crystal & case & functional & remark & result \\
\hline
aqueous cleavage of the In-O bond of In(OH)2(H2O)-OZn(OH)(H2O)2 (a cluster model of an oxide of In, Ga, Zn or Sn, such as IGZO or ITO) by HF & 3 further explicit waters, etchant at 1 mol/L, a path on which the metal first binds the new group & r²SCAN-D4/SMD//B3LYP-D4 & this method missed its lab check; includes the metal's uptake of water; the metal may hold too few waters; forms with a further bridge, which can be much lower, were left out & reactant-complex free energy at 25 °C, referenced to the free reactants -48.1 kJ mol⁻¹; free energy of the In–F bond-forming transition state TS1 relative to the isolated reactants at 25 °C -8.8 kJ mol⁻¹; relative free energy ΔG of IM1 at 25 °C (bond still intact, new ligand other than water at the metal centre, separated reactants taken as zero) -54.8 kJ mol⁻¹; ΔG(TS2, 2 H transfers) vs. separated reactants at 25 °C -28.7 kJ mol⁻¹; Gibbs free energy change at 25 °C from the separated reactants to the second intermediate, with the bond intact and a new non-water ligand on the metal center -20.6 kJ mol⁻¹; G$_{rel}$ of the 3rd TS (In-O bond-breaking step, T = 25 °C, zero at isolated reactants) -10.1 kJ mol⁻¹ \\
Sc_Al + V_N complex at the (21$\bar{3}$0)-plane 180° domain wall in wurtzite AlN & an IDB* with a kink every 2½ cells, whose step moves those kinks, charge +1, defect at (0.333, 0.667, 0) and (0.333, 0.667, 0.5) of the non-polar parent's cell, one defect per 82 Å² of wall & r²SCAN+rVV10 & not checked against measurements; uncorrected for its images' field, which can attract the wall & energy barrier for the DW to step through the point defect, easy direction of motion 0.591 eV; E$_b$ (wall step through the defect, harder direction) 0.610 eV; overall activation energy for the domain wall to cross the defect, easier direction 1.248 eV; ΔE$_{barrier}$ for the DW to pass the defect, overall, harder direction 1.588 eV \\
reaction 1/2 IrAl(s) + Al(CH3)3(g) → 1/2 IrAl3(s) + 3/4 C(s) + 9/4 CH4(g) & - & RPBE//rev-vdW-DF2 & this method missed its lab check, putting depositions too far uphill & ZPE-uncorrected reaction energy (electronic energies only) -1.53 eV; reaction free energy at 200 °C with each gas at 1 bar -1.87 eV; reaction free energy at 300 °C with each gas at 1 bar -1.95 eV; reaction free energy at 400 °C with each gas at 1 bar -2.02 eV \\
isolated Na atom on suspended defect-free single-layer 2H-MoS$_2$, strained 4% biaxially in tension & where it lands & r²SCAN+rVV10 & this method missed its lab check & atom–sheet distance, measured from the sheet's mid-plane 3.51 Å \\